Simulation summary

Task: estimate the r2SCAN ΔSCF on r2SCAN+rVV10 geometries result for a surface Ru atom (bonded to 6 Al and 4 Ru, and to S of the adsorbate; 0.1 Å above the adsorbate-free surface's top heavy atom; one of 2 alike) beside intact adsorbed BuSH on bare RuAl(110) surface (coverage 1.00 × 10¹⁴ cm⁻²) (remark: its lab check passed, but had no case like this; at best metastable, as a reacted form is lower).
Answer: Ru 3d5/2 BE shift from the substrate signal 0.23 eV, initial-state term of ΔE<sub>B</sub>(Ru 3d5/2) relative to the substrate line 0.30 eV and core-hole screening contribution to the Ru 3d5/2 BE shift relative to the substrate signal -0.07 eV

Task: estimate the HSE06 ΔSCF on r2SCAN+rVV10 geometries result for a Ru atom (bonded to H and 9 C, and to Si of the surface) of intact adsorbed RuCp2 on clean (0001) surface of β-Si<sub>3</sub>N<sub>4</sub> (coverage 0.67 × 10¹⁴ cm⁻²) (remark: not checked against measurements; the surface is metastable, as it has a lower form; partly dissociated, with a bond stretched by over 18%; less sure, as electrons probably drifted into a level that the hole pulls down; less sure for a transition metal in a compound).
Answer: core-level Ru 3d5/2 binding-energy shift (relative to Ru bonded to 10 C in gaseous RuCp2) 1.76 eV

Q: What does RPBE ΔSCF on r2SCAN+rVV10 geometries give for a Ru atom (bonded to 8 C, and to 3 Ru of the surface) of intact adsorbed (benzene)(1,3-cyclohexadiene)ruthenium on bare Ru(0001) (coverage 0.99 per nm²) (remark: not checked against measurements; partly dissociated, with a bond stretched by over 18%; at best metastable, as a reacted form is lower; less sure for a transition metal in a compound)?
A: The core-level Ru 3d5/2 binding-energy shift (relative to Ru bonded to 10 C in gaseous Ru(C6H6)(chd), after adding the adsorbate-free surface's work function) is -0.40 eV.

Task: estimate the PBEsol ΔSCF on r2SCAN+rVV10 geometries result for a Ru atom (in C5H5Ru; bonded to 5 C, and to 3 Si of the surface) of the adsorbed product of the step Si-H* + RuCp2 → Si-Ru(C5H5)* + CpH on hydrogen-passivated Si(100)-2×1 surface with a single H on every dimer atom (coverage 0.85 × 10¹⁴ cm⁻²) (remark: not checked against measurements; the product may have lower forms; less sure, as electrons probably drifted into a level that the hole pulls down; less sure for a transition metal in a compound).
Answer: core-level Ru 3d5/2 binding-energy shift (relative to Ru bonded to 10 C in gaseous RuCp2) -1.07 eV